Computed values

According to r2SCAN meta-GGA, the 12 O atoms (those within 4 Å of the defect) at an O vacancy (charge +2; the missing O was bonded to 2 In, 1 Ga and 1 Zn; nearest metals Zn at 2.5 Å, In at 2.5 Å, Ga at 2.7 Å, In at 2.8 Å and Zn at 3.1 Å) in a-InGaZnO4 (remark: not checked against measurements; a learned potential made the glass; without the cell's charged background, about 0.2 eV higher per unit of positive charge) has a site-averaged initial-state O 1s CLBE shift relative to the same sites without the defect of 0.06 eV.